Computed values

We ran HSE06 on a vanadium-for-silicon substitution in 4H-SiC (4H polytype, charge 0, spin 1/2, on the quasi-cubic site of Si, about Cs symmetry, nucleus: Si with 4 C at 1.87 to 1.89 Å, 3.09 Å from the atom with the most spin, mean of 2 alike, the lower in isotropic coupling's size of 2 such) (remark: the isotropic part lacks core polarization) and found that its isotropic ²⁹Si hyperfine coupling a is -1.85 MHz and its axial ²⁹Si hyperfine coupling b (A∥ = a + 2b) is -0.42 MHz. We ran DD-PBE0 on HSE06 geometries on Bi on Si's site next to a vacancy of Si in diamond cubic Si (Fd-3m) (charge 0, spin 1/2, about Cs symmetry, nucleus: Si with 3 Si at 2.34 to 2.36 Å, with the most spin, mean of 2 alike) (remark: the ground state is unsure; may be spin-contaminated; the isotropic part lacks core polarization) and found that its isotropic ²⁹Si hyperfine coupling a is -236 MHz and its axial ²⁹Si hyperfine coupling b (A∥ = a + 2b) is -42.2 MHz.